Calculated properties

Compound, Space group, System, Method, Remark, Result, experiment
Nd5Co7BH9, P4/nmm, -, DFT-r2SCAN, 4f moments left out; the magnetic order is undecided, net magnetization 0.57 Bohr magnetons per atom, -
Cs2BaSnTe4, I-42m, -, DFT-HSE06, -, theoretical band gap 1.93 eV, -
SrMnGa2O6, C2/c, -, r2SCAN+U, -, mean atomic volume 12.1 A^3/atom, -
Sr5GeSb2, Pnma, -, G0W0 with spin-orbit coupling, -, theoretical band gap 0.98 eV, -
AgFe2CrOF8, Pnma, -, r2SCAN+U, -, shear modulus 40 GPa; Young's modulus of elasticity 98 GPa, -
MoFe3Al6Si2, P4/nmm, -, DFT-PBEsol, -, mass density 5.22 g/cm3; E_compound − E_competing phases 46 meV per atom; DOS at the Fermi level 0.29 per eV per atom, -
Cs2O, P-3m1, -, r2SCAN+rVV10, -, enthalpy of formation -1.19 eV/atom, "Cs2O (hexagonal, R-3m): formation enthalpy = -346 kJ/mol (298 K)"
BaAg4O3, Ibam, -, DFT-r2SCAN, -, enthalpy of formation -0.85 eV/atom, -
ZnInGeN3, Pna21, -, DFT-r2SCAN, -, mass density 6.43 g/cm3; E_compound − E_competing phases 36 meV per atom; E_coh per atom 3.91 eV/atom, -
Ti2Mn3Ga, P63/mmc, "double counting: fixed, bands: r2scan, kelvin: 600", "r2SCAN+DMFT at 600 K with a fixed double counting, paramagnetic", -, DMFT bandgap Eg in the PM phase 0.0 eV; largest persistent on-site moment along one axis in the paramagnetic DMFT solution 0.63 μ_B; largest single-axis instantaneous local moment from dynamical mean-field theory 2.14 μ_B, -
GaTiSbO6, P21/c, -, r2SCAN+rVV10, -, net magnetization 0.00 Bohr magnetons per atom, -
NaTmZnWO6, P21, -, r2SCANh, 4f levels left out, theoretical band gap 4.59 eV, -
FeMoO3, Pnma, -, r2SCAN+U, the magnetic order is undecided, net magnetization 0.40 Bohr magnetons per atom, -
Mn2Ni3Si3, P63/mmc, -, DFT-r2SCAN, -, "largest site-resolved magnetic moment 3.10 μ_B; saturation magnetisation μ_0M_s 0.00 T; magnitude of the spin polarisation P at the Fermi energy 0.00 %; lowest energy among non-FM spin configurations, referenced to FM -22 meV per magnetic atom", -
MgNb2Si, Pmc21, -, DFT-r2SCAN, -, mass density 5.50 g/cm3; E_coh per atom 5.26 eV/atom; DOS at the Fermi level 0.385 per eV per atom, -
Mn2GeSe4, Pnma, -, r2SCAN+rVV10, -, net magnetization 0.00 Bohr magnetons per atom, -
Ti3NbAs5, Cm, -, r2SCAN+rVV10, -, mean atomic volume 17.7 A^3/atom, -
Fe3Rh, Fm-3m, (1 0 0) face, DFT-r2SCAN, -, surface energy σ 2.65 J m⁻², -
MoB5, Pmma, nonmagnetic calculation, DFT-r2SCAN, -, mass density 5.07 g/cm3; E_coh per atom 6.25 eV/atom; DOS at the Fermi level 0.134 per eV per atom, -
Rh4O3, P-4m2, -, DFT-r2SCAN, -, mean atomic volume 11.7 A^3/atom, -
Mn2Ni3Ge2, P-4m2, -, DFT-r2SCAN, -, enthalpy of formation -0.29 eV/atom, -
MgB50C2, P-4, -, DFT-r2SCAN, -, E_compound − E_competing phases 10 meV per atom, -
InAl4As5, I-4m2, -, r2SCAN+rVV10, -, mass density 4.18 g/cm3; E_compound − E_competing phases 9 meV per atom; E_coh per atom 3.84 eV/atom, -
LiBe4N3, Cmcm, -, DFT-r2SCAN, -, mass density 2.23 g/cm3; E_compound − E_competing phases 100 meV per atom; E_coh per atom 4.93 eV/atom, -
B2TeS2, P1, -, r2SCAN+rVV10, -, net magnetization 0.00 Bohr magnetons per atom, -
ThTi6N2, I4/mmm, -, DFT-r2SCAN, -, enthalpy of formation -0.82 eV/atom, -
Mn10Ga3Ge3, P-62m, -, DFT-PBEsol, -, theoretical band gap 0.00 eV, -
Co2PdS4, Imma, -, DFT-r2SCAN, -, bulk modulus 99 GPa, -
Ga3SbAs2, I222, -, r2SCAN+rVV10, -, net magnetization 0.00 Bohr magnetons per atom, -
KTaS4, P1, -, HSEsol, -, enthalpy of formation -0.96 eV/atom, -
FeB2, P21/m, -, DFT-r2SCAN, -, bulk modulus 267 GPa, -
BaHfSnTe5, Pc, -, DFT-r2SCAN, -, mass density 6.02 g/cm3; E_compound − E_competing phases 65 meV per atom; E_coh per atom 3.80 eV/atom, -